Simulation summary

## Zn$_4$CdSSe$_4$ [Imm2]
GGA-PBE results
a-axis lattice constant: 4.080 Å
lattice constant b: 20.35 Å
c-axis length: 5.788 Å
mass per unit volume: 4.989 g/cm³
average nearest-neighbor distance: 2.454 Å